Computed values

Calculations on cubic CdHgSe$_2$ [Fd$\bar{3}$m] with r²SCAN+SOC (remark: doubtful: it includes the strain energy of another functional's geometry) yield a heat of formation of -0.37 eV/atom.